DFT results

When ordered Cd0.25Zn0.75S (#31) is calculated with perturbation theory (r²SCAN), the high-frequency dielectric constant used as input to AMSET is 5.4. When B1 lead sulfide is calculated with perturbation theory (r²SCAN), the high-frequency dielectric constant used as input to AMSET is 14.0. When AlSiCN (#31) (temperature: 900, bands: hse06, carriers: holes, doping: 19) is calculated with perturbation theory (r²SCAN), the high-frequency dielectric constant used as input to AMSET is 5.4. When Cu2Ca4O7 (#14) is calculated with perturbation theory (r²SCAN+U), the high-frequency dielectric constant used as input to AMSET is 6.4. When Cd2Sn2SbP3 (C2) is calculated with perturbation theory (r²SCAN), the high-frequency dielectric constant used as input to AMSET is 12.5. We ran perturbation theory (r²SCAN) on cesium hexafluorostannate (Cs2SnF6) (#164) and found that its high-frequency dielectric constant used as input to AMSET is 2.2. When CuLa3SiSe7 (#173) is calculated with perturbation theory (r²SCAN), the high-frequency dielectric constant used as input to AMSET is 7.6. We ran perturbation theory (r²SCAN) on Tl2Li2GeTe4 (#72) (temperature: 600, bands: hse06, carriers: electrons, doping: 19) and found that its high-frequency dielectric constant used as input to AMSET is 8.7. When AlCd2AgS4 (#31) (temperature: 600, bands: hse06, carriers: holes, doping: 19) is calculated with perturbation theory (r²SCAN), the high-frequency dielectric constant used as input to AMSET is 5.3. When AgZn2GaS4 (I-4) (temperature: 600, bands: hse06, carriers: holes, doping: 19) is calculated with perturbation theory (r²SCAN), the high-frequency dielectric constant used as input to AMSET is 5.9. We ran perturbation theory (r²SCAN) on PtZnO3 (#148) and found that its high-frequency dielectric constant used as input to AMSET is 6.7. When tetragonal barium peroxide (#139) is calculated with perturbation theory (r²SCAN), the high-frequency dielectric constant used as input to AMSET is 3.4. When hexagonal potassium antimonide is calculated with perturbation theory (r²SCAN), the high-frequency dielectric constant used as input to AMSET is 5.9. We ran perturbation theory (r²SCAN) on Cu2BaTe2 (#62) and found that its high-frequency dielectric constant used as input to AMSET is 10.3. We ran perturbation theory (r²SCAN) on GaLiTeS (#24) and found that its high-frequency dielectric constant used as input to AMSET is 5.8. We ran perturbation theory (r²SCAN) on HgMg2Se3 (#9) and found that its high-frequency dielectric constant used as input to AMSET is 5.6.